Simulation summary

crystal & method & segregation energy per defect [eV] & boundary energy [J/m²] & excess volume [Å] & specific resistance [fΩ m²] \\
\hline
Σ3(111) molybdenum grain boundary modeled in a 2-fold supercell with an interstitial oxygen impurity at site 2 & DFT (r2SCAN) & -2.56 & 0.873 & 0.391 & 0.743 \\